We ran MS-B86bl on a neutral Ca interstitial in Ca6Sn2NF in Fm-3m, no. 225 (30-atom host supercell) (remark: doubtful: the moment doesn't fit the electron count, so bands are partly filled on this k-mesh) and found that its net spin moment of the cell is 1.557 μB and its largest spin moment on one atom is 0.172 μB. We ran PET-MAD-S 1.6 (machine-learned potential) on Tl5BiTe4 in C2/m, no. 12 and found that its volume is 37.0 Å³/atom.